Calculated properties

| formula | system | method | remark | -2/-3 trap level above the InP valence band edge [eV] |
|---|---|---|---|---|
| V_In near the Al₂O₃/In-terminated InP(001) interface | 3.5 Å into the InP from interface 1, the upper cation-terminated (001) face of InP against Al2O3, at a site bonded to 4 P | HISS | one site in one model; a metastable level in HSE06; the same calculation in HSE06 missed its lab check | 1.39 |